DFT results

Compound	Space group	System	Method	Remark	Result	measured
rhombohedral BaZn2Ni	R-3m	-	HSE06	-	lowest zone-center optical phonon frequency (negative if imaginary) 45.95 cm-1	-
hcp Ca	P63/mmc	-	r2SCAN	-	mass per unit volume 1.530 g/cm³; ⟨d_NN⟩ 3.935 Å; cell length a 3.935 Å; c-axis lattice parameter 6.489 Å; shortest interatomic distance involving Ca 3.935 Å	a = 3.94, c = 6.44 Å (β, hcp, high-temperature phase); Ca (cubic, Fm-3m): density = 1.54 g/cm³
monoclinic nickel pyroarsenate (Ni2As2O7)	C2/m	at 15 GPa	r2SCAN	without LO-TO splitting	highest Γ-point phonon frequency 1114 cm-1	-
rhombohedral PtNi2Si4	R-3m	at 9 GPa	MACE-MPA-0 (machine-learned potential)	without LO-TO splitting	highest Γ-point phonon frequency 386 cm-1	-